Simulation summary

| crystal | symmetry | functional | ΔE_f [eV per atom] |
|---|---|---|---|
| W5Re2C7 (tungsten rhenium carbide) | P-6m2, No. 187 | r2SCAN | -0.05 |
| NaTaW2MoO12 | C2/c, No. 15 | HSE06 | -2.23 |
| Ac2Sn2O7 (actinium tin oxide) | Fd-3m, No. 227 | HSE06 | -2.57 |
| intermetallic Mn2Co3Pt7 | P-3m1, No. 164 | r2SCAN | -0.26 |